DFT results

loss of one O atom from adsorbed MoO2Cl2 to the Mo(321) surface, leaving MoOCl2* and O*, at a CO precoverage of 7.2 per nm², A = 1.11 nm²; harmonic transition-state theory on r2SCAN+rVV10//rev-vdW-DF2 (remark: the same calculation in rev-vdW-DF2 missed its lab check on clean surfaces' barriers; the layer rearranges into a higher form than its reference, and a lower one may exist; may be too fast, as any rise to the separated fragments isn't counted); log10 of the reaction probability per collision from the gas (300 °C, if the layer doesn't block it): 0.0